Calculated properties

r²SCAN+U+rVV10 predicts that K2MgMnCl6 (R-3m) has a mean Bader basin volume (K) of 22.9 Å³, a mean Bader basin volume (Mg) of 5.3 Å³, a mean Bader basin volume (Mn) of 10.7 Å³ and a mean Bader basin volume (Cl) of 31.3 Å³.

r2SCAN gives orthorhombic Mo2YbKO8 (Pbcn, orthorhombic) a mean Bader basin volume (K) of 20.6 Å³, a mean Bader basin volume (Yb) of 11.8 Å³, a mean Bader basin volume (Mo) of 9.9 Å³ and a mean Bader basin volume (O) of 15.5 Å³.

r2SCAN gives LaYMn2Si2 (P4mm) a mean Bader basin volume (La) of 24.7 Å³, a mean Bader basin volume (Y) of 18.5 Å³, a mean Bader basin volume (Mn) of 14.1 Å³ and a mean Bader basin volume (Si) of 26.6 Å³.

r2SCAN predicts that tetragonal YSr2NaF8 (I-4m2, tetragonal) has a mean Bader basin volume (Na) of 8.6 Å³, a mean Bader basin volume (Sr) of 16.0 Å³, a mean Bader basin volume (Y) of 12.1 Å³ and a mean Bader basin volume (F) of 15.3 Å³.

r2SCAN gives La3CoRu (P21/m) a mean Bader basin volume (La) of 25.1 Å³, a mean Bader basin volume (Co) of 20.2 Å³ and a mean Bader basin volume (Ru) of 31.5 Å³.

r²SCAN+U predicts that monoclinic Pu2HCl3 (C2/m, monoclinic) has a mean Bader basin volume (Pu) of 23.9 Å³, a mean Bader basin volume (H) of 9.6 Å³ and a mean Bader basin volume (Cl) of 30.1 Å³.

r²SCAN+rVV10 gives Sr6Bi2PN (P21/c) a mean Bader basin volume (Sr) of 21.9 Å³, a mean Bader basin volume (Bi) of 65.3 Å³, a mean Bader basin volume (P) of 39.3 Å³ and a mean Bader basin volume (N) of 22.6 Å³.

r2SCAN predicts that rhombohedral Ga2In2Zn (R-3m, rhombohedral) has a mean Bader basin volume (Zn) of 16.6 Å³, a mean Bader basin volume (In) of 24.4 Å³ and a mean Bader basin volume (Ga) of 20.1 Å³.

r2SCAN predicts that orthorhombic Pd6NiTi2 (Fmmm, orthorhombic) has a mean Bader basin volume (Ti) of 9.1 Å³, a mean Bader basin volume (Ni) of 11.9 Å³ and a mean Bader basin volume (Pd) of 16.7 Å³.

r²SCAN+U gives MgFeTi(PO4)3 (R3c) a mean Bader basin volume (Mg) of 5.2 Å³, a mean Bader basin volume (Fe) of 7.4 Å³, a mean Bader basin volume (Ti) of 6.9 Å³, a mean Bader basin volume (P) of 2.8 Å³ and a mean Bader basin volume (O) of 15.5 Å³.

r²SCAN+rVV10 gives hexagonal Bi5InNb3 (P6/mmm, hexagonal) a mean Bader basin volume (Nb) of 17.2 Å³, a mean Bader basin volume (In) of 34.8 Å³ and a mean Bader basin volume (Bi) of 34.3 Å³.

r²SCAN+rVV10 gives triclinic C18H18N2O6 (P-1, triclinic) a mean Bader basin volume (C) of 9.1 Å³, a mean Bader basin volume (H) of 5.2 Å³, a mean Bader basin volume (O) of 17.8 Å³ and a mean Bader basin volume (N) of 14.6 Å³.

r²SCAN+rVV10 gives monoclinic Tl3NaTe2 (C2/m, monoclinic) a mean Bader basin volume (Na) of 10.7 Å³, a mean Bader basin volume (Tl) of 36.7 Å³ and a mean Bader basin volume (Te) of 47.8 Å³.

r²SCAN+rVV10 predicts that orthorhombic RaLiP (Pnma, orthorhombic) has a mean Bader basin volume (Li) of 4.0 Å³, a mean Bader basin volume (Ra) of 33.6 Å³ and a mean Bader basin volume (P) of 44.6 Å³.

r2SCAN predicts that tetragonal SnNb2Ta (P42/mmc, tetragonal) has a mean Bader basin volume (Ta) of 18.1 Å³, a mean Bader basin volume (Nb) of 17.2 Å³ and a mean Bader basin volume (Sn) of 21.9 Å³.

r²SCAN+rVV10 gives Rb4FeS4 (P42/nmc) a mean Bader basin volume (Rb) of 29.4 Å³, a mean Bader basin volume (Fe) of 10.8 Å³ and a mean Bader basin volume (S) of 37.9 Å³.